compound, space group, case, experimental value, method, remark, result
monoclinic Te3SeO8, No. 5, pressurized to 4 GPa, -, PET-MAD-S 1.6 (machine-learned potential), -, lowest zone-center optical phonon frequency (negative if imaginary) 71.03 cm^-1
Ga2AsP, Cmmm, -, -, r2SCAN meta-GGA, -, highest Γ-point phonon frequency of the simulation cell 386.4 cm^-1; formation energy referenced to the P42/mnm phases of GaAs and GaP 4.050 meV per atom
trigonal Sc2CH2, No. 164, biaxially strained by +0.5% in the (0001) plane, -, DFT (PBEsol), -, lowest zone-center optical phonon frequency (negative if imaginary) 218.9 cm^-1
orthorhombic Ti3GaC (titanium gallium carbide), No. 63, uniaxially strained by -1.6% along [001], -, r2SCAN+SOC, -, "density of electronic states g(E) within roughly 0.2 eV on either side of the Fermi level 0.616 states/eV per atom; ΔE vs. the undeformed cell 3.484 meV per atom; σ (uniaxial, tension positive) -5.035 GPa"
orthorhombic Cs2SnP2 (cesium tin phosphide), No. 72, -, -, HSE06 hybrid DFT, -, transverse wave speed cT in a polycrystalline solid 1.392 km/s; elastic-constant Debye temperature TD 138.2 K
rhombohedral CdRuF6 (cadmium ruthenium fluoride), No. 148, -, -, SevenNet-l3i5 (machine-learned potential), -, lowest zone-center optical phonon frequency (negative if imaginary) 82.51 cm^-1
cubic MgIn2ZnF6 (magnesium indium zinc fluoride), No. 225, -, -, HISS+SOC, -, cell volume per atom 14 Å3/atom
BaCO3, R3m, +0.5% biaxial strain in the (0001) plane, "unstrained BaCO3 (witherite, Pnma): refractive index 1.6 (powder, pigment, direction-averaged)", HSE06+BSE, -, lowest direct exciton binding energy 2.139 eV; index of refraction n at a wavelength of 589 nm accounting for electron-hole attraction 1.784
rhombohedral In2Sc2AlN5 (indium scandium aluminum nitride), No. 160, -, -, PET-OMat-S (machine-learned potential), -, compression modulus 187 GPa
Ti4CuAl3, P4/mmm, -, -, r2SCAN meta-GGA, -, heat of formation -0.4 eV/atom
trigonal Ti2S3Se, No. 164, in the Hf2S3Se lattice, -, r2SCAN+D3(BJ), -, lowest zone-center optical phonon frequency (negative if imaginary) -113.0 cm^-1
Ti3VW2Rh3Ga3, Imm2, -, -, DFT (PBEsol), not the ground state, density of electronic states g(E) within roughly 0.4 eV on either side of the Fermi level 0.979 states/eV per atom; electron spin polarization in an energy window around EF -6.54 %; shear modulus (VRH average) 68.99 GPa; isotropic Young's modulus in the Voigt–Reuss–Hill (VRH) scheme 185.0 GPa; highest Γ-point phonon frequency of the simulation cell 270.7 cm^-1; largest atomic spin magnetic moment 2.238 μ_B
orthorhombic AlInAsBi, No. 25, -, -, HSE06 hybrid DFT, -, cell volume per atom 30 Å3/atom
hexagonal ZrLiSi (zirconium lithium silicide), No. 187, -, -, RPA@r2SCAN, -, heat of formation -0.4 eV/atom
orthorhombic P2OS2, No. 36, -, -, rVV10, -, hole effective mass mh* harmonically averaged over directions 0.797 mₑ; shear modulus (VRH average) 10.92 GPa; isotropic Young's modulus in the Voigt–Reuss–Hill (VRH) scheme 28.22 GPa; Poisson's ratio (Voigt–Reuss–Hill average) 0.292
K2NiF4-type Ca2SiO4, I4/mmm, -, -, AFQMC, -, cohesive energy Ec 5.947 eV/atom
rhombohedral intermetallic LaCd, No. 166, -, -, DFT (PBEsol), -, c33 98.74 GPa; c44 16.41 GPa; Poisson's ratio (Voigt–Reuss–Hill average) 0.334; longitudinal sound speed in the polycrystalline material 3.226 km/s; transverse wave speed cT in a polycrystalline solid 1.610 km/s; elastic-constant Debye temperature TD 175.5 K
monoclinic aluminum monosulfide, No. 12, -, -, r2SCAN+D3(BJ), -, cell volume per atom 22 Å3/atom
hexagonal Hf2ScN (hafnium scandium nitride), No. 194, uniaxially strained by -2.4% along [11-20], -, DFT (PBEsol), without LO-TO splitting, top zone-centre optical mode 523 cm^-1
rhombohedral potassium hexafluoroiridate(V), No. 166, -, -, DFT (PBEsol), -, cell volume per atom 15 Å3/atom
Ga7NSb6, I-4m2, -, -, DFT (PBEsol), -, density of electronic states g(E) within roughly 0.4 eV on either side of the Fermi level 0.147 states/eV per atom
A-type yttrium oxide, No. 164, uniaxially strained by +2.25% along [1-100], unstrained Y2O3 (Ia-3): band gap 5.6 eV (approximate value), M06-SX, -, theoretical E_gap 6.1 eV
orthorhombic Ti2AlSiGe, No. 44, -, -, optPBE-vdW, -, density of electronic states g(E) within roughly 0.2 eV on either side of the Fermi level 0.577 states/eV per atom
InB3As2Sb2, C2, -, -, PET-OMat-S (machine-learned potential), -, heat of formation 0.3 eV/atom